{"formula": "CeGa2Ni2", "sg": "I4/mmm, tetragonal", "xc": "WC", "remark": "doubtful", "net magnetization [μB/atom]": 0.11}
{"formula": "RuCoPtNi", "sg": "Pmmm", "xc": "WC", "remark": "not the ground state", "net magnetization [μB/atom]": 0.61}